Computed values

1. ZnZrF6 (P-31c): SevenNet-0 (machine-learned potential) bulk modulus 26 GPa
2. Al3 In2 N4 P1 (I-4m2): HSE06 theoretical band gap 0.0 eV
3. Hf1 Mg2 Pb1 (P4/mmm): r²SCAN density of states within about 0.2 eV of the Fermi level 0.408 states/eV per atom, mean Fermi velocity 6.451 10⁵ m/s
4. Ba5Bi2OTe (P4/mmm): TASK hole mass (harmonic mean over directions) 0.322 m_e
5. Sc2TiN3 (Cmmm): r²SCAN density of states within about 0.4 eV of the Fermi level 0.216 states/eV per atom, shear modulus (Hill average) 184.5 GPa, Young's modulus (Hill average) 439.4 GPa, Poisson's ratio (Hill average) 0.191, longitudinal speed of sound in a polycrystal 10.17 km/s, transverse speed of sound in a polycrystal 6.285 km/s
6. Bi1 Li1 (P4/mmm): r²SCAN lattice constant a 3.344 Å, density 7.584 g/cm³, mean distance to the nearest neighbour 3.172 Å, shortest distance from Bi to another atom 3.172 Å [expt.: a = 4.75 Å (L1_0, face-centred tetragonal cell), density = 7.43 g/cm³ (tetragonal, X-ray)]
7. Co1 La2 O12 Sr2 W2 (R-3m): SOGGA (remark: doubtful: it includes the strain energy of another functional's geometry) formation energy -2.6 eV/atom
8. Ba3 Bi4 Cu2 Mg2 (P-3m1), (0001) in-plane biaxial strain of +1%: r²SCAN strain normal to the (0001) plane -0.658 %
9. Fr5BrClI3 (P1), Cm order with 42% unlike pairs: r2SCANh (remark: doubtful: it includes the strain energy of another functional's geometry) energy relative to the Cm order with 37% unlike pairs -0.151 meV/atom
10. Al1 In1 P1 Sb1 (P2_1/m), (001) in-plane biaxial strain of -2%: PBEsol density of states within about 0.2 eV of the Fermi level 0.289 states/eV per atom, mean in-plane stress, positive in tension -2.543 GPa
11. Co3 Ni1 Zr2 (R-3m), (10-10) in-plane biaxial strain of +1.5%: r²SCAN theoretical band gap 0.0 eV
12. Ge1 Si13 (Cm), uniaxial strain ε = -0.8% along [010]: GFN1-xTB (tight binding) hole mass (harmonic mean over directions) 0.291 m_e
13. Ba2 Cd1 O3 (I4/mmm): r²SCAN elastic Debye temperature 272.7 K
14. 87R-SiC (R3m), +1.5% uniaxial strain along [1-100]: HSE06 lattice constant a 3.106 Å, lattice constant c 218.4 Å, density 3.204 g/cm³, mean distance to the nearest neighbour 1.886 Å, shortest distance from Si to its first shell of neighbours 1.886 Å, longest distance from Si to its first shell of neighbours 1.899 Å [expt.: unstrained SiC (6H, P63mc): density = 3210 kg/m³ (300 K); unstrained SiC (84R, R3m): a = 3.073, c = 211.12 Å]
15. Sr2Pt6Si (C2/m), +3% uniaxial strain along [100]: r²SCAN volume 19 Å³/atom
16. Cd2 Si1 Te4 (I-42m), lattice parameters set to Hg2SiTe4 values: DD-r2SCANH theoretical smallest direct gap 2.497 eV
17. Ge1 Sn1 (C2/m), (010) in-plane biaxial strain of -3.6%: PBEsol volume 21 Å³/atom
18. As1 Cd1 Cu1 La1 P1 (Cm): PBEsol volume 21 Å³/atom
19. Fe1 La2 Li1 O6 (R-3), (11-20) in-plane biaxial strain of -1%: r2SCAN+rVV10 (remark: not the ground state) largest spin moment on one atom 2.436 μB, energy relative to the unstrained cell 1.826 meV/atom, mean in-plane stress, positive in tension -2.753 GPa
20. Cd4 Hg1 Mg1 Se4 Te2 (Pmm2), at a pressure of 4.5 GPa: r²SCAN volume 28 Å³/atom
21. Fe2Co2Cu5Au3 (Cm), -1% biaxial strain in the (001) plane: EAM (force field) energy relative to the unstrained cell 0.507 meV/atom, mean in-plane stress, positive in tension -0.659 GPa
22. Pd5 Sn1 (Pmmn): PET-OMAD-S (machine-learned potential) (remark: without LO-TO splitting) highest zone-center phonon 210 cm-1
23. Al2 As3 In4 Sb3 (P-4m2), (001) in-plane biaxial strain of -1.2%: TASK median energy of the optical transitions 4.524 eV
24. Ag4 Au3 Mg2 (C2/m), at a pressure of 20 GPa: HSE06 theoretical band gap 0.0 eV